1. Ni$_2$In$_3$ [P-3m1, #164]: r²SCAN G 55 GPa, Young's modulus (Y) 142 GPa